First-principles data

At the rev-vdW-DF2 level, an antiparallel SnS₂ bilayer undergoing an interlayer translation from the AbC AcB to the AbC BaC registry (under a normal load of 8 GPa, stacking sequence read from the bottom, uppercase = anion) (remark: not checked against measurements; sensitive to the choice of valence shells) shows an energy barrier to lateral sliding of the layers of 92.43 meV per unit cell, an interlayer slip barrier per unit interface area of 7.897 meV Å⁻² and a maximum interfacial shear stress between the sliding layers of 1842 MPa. At the r2SCAN+rVV10 level, a 0°-twist heterobilayer with CdBr₂ above InSe shifted laterally from AbbA BcA to AbbA CaB stacking (sites labeled bottom to top, uppercase for anions and lowercase for cations, strained to the same lattice parameter) (remark: not checked against measurements) shows a sliding barrier (out of AbbA BcA stacking) of 15.49 meV per unit cell, a sliding barrier per area (out of AbbA BcA stacking) of 1.123 meV/Å², a sliding barrier (out of AbbA CaB stacking) of 15.41 meV per unit cell and a peak interlayer shear stress (out of AbbA BcA stacking) of 240 MPa.